VAl3 (space group I4/mmm), D022 structure, in tension along [001], other stresses relaxed
functional: r2SCAN meta-GGA
remark: run without spin, though a magnetic state lies lower at the highest stress
transverse strain (perpendicular to the load and to [100], at 15% tensile strain): -1.1 %